Simulation summary

SnSiC₂ (No. 156) was studied in PBEsol, where its isotropic aggregate VS equals 4.651 km/s and its θD from the mean sound velocity equals 650.7 K. Within PBEsol, Al₂B₂N₃As (No. 156) (using the Al₂B₂N₃P cell parameters) is found to have an average DOS within approximately ±0.2 eV of the Fermi level of 0.061 states/eV per atom.